Computed values

amorphous form of InGaZnO₄, O atom (bonded to 1 In and 2 Ga; 2.57 Å from the defect) at interstitial H (charge -1; as H on metal; nearest metals Zn at 1.7 Å, Ga at 1.7 Å, Zn at 2.7 Å, Ga at 3.2 Å and Ga at 3.2 Å)
functional: LAK on r2SCAN geometries
remark: such values missed their lab check; a learned potential made the glass; usually not the lowest form at this charge
¹⁷O C_Q: 4.69 MHz

amorphous In-Ga-Zn-O (In:Ga:Zn = 1:1:2), O atom (bonded to 1 Ga and 2 Zn; 3.05 Å from the defect) at an O vacancy holding two H (charge 0; as two H on metals; the missing O was bonded to 2 In and 2 Zn; nearest metals Zn at 1.8 Å, In at 2.2 Å, In at 2.4 Å, Zn at 3.0 Å and Ga at 3.4 Å)
functional: HSE06 on r2SCAN geometries
remark: such values missed their lab check; a learned potential made the glass
¹⁷O C_Q: 3.74 MHz

amorphous form of Ga₂O₃, O atom (bonded to 4 Ga; 3.25 Å from the defect) at an O vacancy (charge 0; the missing O was bonded to 3 Ga; nearest metals Ga at 1.7 Å, Ga at 1.9 Å, Ga at 3.1 Å, Ga at 3.2 Å and Ga at 3.7 Å)
functional: r²SCAN
remark: such values missed their lab check; a learned potential made the glass; includes a lasting rearrangement of the glass
¹⁷O C_Q: -2.81 MHz
asymmetry parameter η of the electric field gradient tensor: 0.70

amorphous In-Ga-Zn oxide (In:Ga:Zn = 1:3:2), O atom (bonded to 1 In and 3 Zn; 3.31 Å from the defect) at an O vacancy holding one H (charge -1; as H on metal; the missing O was bonded to 2 In, 1 Ga and 1 Zn; nearest metals Ga at 1.8 Å, In at 1.9 Å, Zn at 2.6 Å, In at 3.0 Å and Ga at 3.6 Å)
functional: LAK on r2SCAN geometries
remark: such values missed their lab check; a learned potential made the glass; it may ionize in a larger cell; metals trap two of the electrons, and in HSE06 such forms are almost never as stable as charge +1
¹⁷O C_Q: -3.02 MHz

amorphous In-Ga-Zn-O (In:Ga:Zn = 2:1:1), O atom (bonded to 3 In; 2.75 Å from the defect) at an O vacancy (charge +2; the missing O was bonded to 4 In; nearest metals In at 2.1 Å, In at 2.5 Å, In at 2.6 Å, In at 2.7 Å and Zn at 3.6 Å)
functional: LAK on r2SCAN geometries
remark: such values missed their lab check; a learned potential made the glass
¹⁷O C_Q: 5.08 MHz